r2SCAN+rVV10 gives nickel gallium selenide (NiGa2Se4) (space group P-3m1) an elastic stiffness constant C11 of 110 GPa, an elastic stiffness constant C12 of 32.4 GPa, an elastic stiffness constant C13 of 13.6 GPa, an elastic stiffness constant C33 of 51.7 GPa, an elastic stiffness constant C44 of 12.4 GPa and an elastic stiffness constant C14 of 0.4 GPa.
r2SCAN+rVV10 predicts that MnH2C6O4S (space group C2/c) has an elastic stiffness constant C11 of 47.6 GPa, an elastic stiffness constant C12 of 9.2 GPa, an elastic stiffness constant C13 of 26.3 GPa, an elastic stiffness constant C22 of 42.8 GPa, an elastic stiffness constant C23 of 11.0 GPa and an elastic stiffness constant C33 of 45.6 GPa.
r2SCAN predicts that intermetallic Cs10CaSn12 (space group I-43m) has an elastic stiffness constant C11 of 23.4 GPa, an elastic stiffness constant C12 of 11.8 GPa and an elastic stiffness constant C44 of 10.5 GPa.
r2SCAN gives intermetallic MnNiPtAl (space group I-4m2) an elastic stiffness constant C11 of 245 GPa, an elastic stiffness constant C12 of 100 GPa, an elastic stiffness constant C13 of 170 GPa, an elastic stiffness constant C33 of 232 GPa, an elastic stiffness constant C44 of 109 GPa and an elastic stiffness constant C66 of 88.5 GPa.
r2SCAN gives Ba3Zn2Al4 (space group C2/m) an elastic stiffness constant C44 of 27.8 GPa, an elastic stiffness constant C55 of 11.3 GPa, an elastic stiffness constant C66 of 23.7 GPa, an elastic stiffness constant C15 of -2.9 GPa, an elastic stiffness constant C25 of 2.2 GPa and an elastic stiffness constant C35 of 1.0 GPa.
r2SCAN predicts that intermetallic LaNi2Al (space group Pmmn) has an elastic stiffness constant C44 of 3.5 GPa, an elastic stiffness constant C55 of 27.2 GPa and an elastic stiffness constant C66 of 42.7 GPa.
r2SCAN predicts that Ni3Cu2Al2 (space group C2/m) has an elastic stiffness constant C46 of 6.1 GPa.
r2SCAN gives intermetallic LaAg2Au2 (space group C2/m) an elastic stiffness constant C11 of 105 GPa, an elastic stiffness constant C12 of 79.0 GPa, an elastic stiffness constant C13 of 64.2 GPa, an elastic stiffness constant C22 of 128 GPa, an elastic stiffness constant C23 of 60.5 GPa and an elastic stiffness constant C33 of 118 GPa.
r2SCAN gives nickel platinum silicide (Ni7PtSi8) (space group P-1) an elastic stiffness constant C45 of 7.2 GPa, an elastic stiffness constant C46 of -0.1 GPa and an elastic stiffness constant C56 of -0.5 GPa.
r2SCAN+rVV10 predicts that thallium silver iodide (TlAgI2) (space group I4/mcm) has an elastic stiffness constant C11 of 35.4 GPa, an elastic stiffness constant C12 of 18.9 GPa, an elastic stiffness constant C13 of 18.5 GPa, an elastic stiffness constant C33 of 41.1 GPa, an elastic stiffness constant C44 of 9.9 GPa and an elastic stiffness constant C66 of 11.9 GPa.
r2SCAN gives iron cobalt germanide (Fe5Co4Ge) (space group C2/m) an elastic stiffness constant C44 of 80.7 GPa, an elastic stiffness constant C55 of 120 GPa, an elastic stiffness constant C66 of 140 GPa, an elastic stiffness constant C15 of 40.6 GPa, an elastic stiffness constant C25 of -24.6 GPa and an elastic stiffness constant C35 of -11.9 GPa.
r2SCAN predicts that orthorhombic cesium perchlorate has an elastic stiffness constant C44 of 2.4 GPa, an elastic stiffness constant C55 of 5.6 GPa and an elastic stiffness constant C66 of 8.6 GPa.